DFT results

SrPt2Zn5 (space group Immm, No. 71) by r2SCAN => number of electrons in occupied 5d states per Pt atom 9.4, occupied Pt 5d band center relative to the Fermi level -3.41 eV, number of electrons in occupied 3d states per Zn atom 10, occupied Zn 3d band center relative to the Fermi level -7.36 eV
Hg2TeO5 (space group Pna21) by r2SCAN => number of electrons in occupied 2p states per O atom 5.1, O 2p-band center vs. VBM (occupied states) -2.68 eV